- methylated amorphous SiO2 with 2.8 Si-CH3/nm² and 1.4 OH/nm² (model of SiOCH), MoOF4 adsorbed, A = 1.45 nm² per cell: r²SCAN+rVV10 (remark: one patch of a glass that a learned potential made; the slab may have a lower form) change in the cell's dipole moment on adsorption (positive if its positive end points outward) -0.21 e Å, zero-point correction to the adsorption energy 0.03 eV, harmonic entropy of adsorption (250 °C, 1 bar) -174 J/(mol K)
- clean Ru(0001), 1,2-ethanedithiol adsorbed, A = 1.01 nm² per cell: r²SCAN+rVV10 change in the cell's dipole moment on adsorption (positive if its positive end points outward) 0.94 e Å, change in work function on adsorption -1.70 eV, zero-point correction to the adsorption energy 0.04 eV, harmonic entropy of adsorption (250 °C, 1 bar) -211 J/(mol K)